Mg$_3$Nb$_6$O$_{11}$ (P-3m1, no. 164), $\mathrm{W_{Mg}}$ center (6-fold site), 1 in 6; r²SCAN (remark: doubtful); maximum atom-resolved spin moment: 1.064 μB